Calculations on La2 Nd1 Rb3 Te6 in C2/m, monoclinic with r2SCAN+rVV10 yield a volume of 39.9 Å³/atom.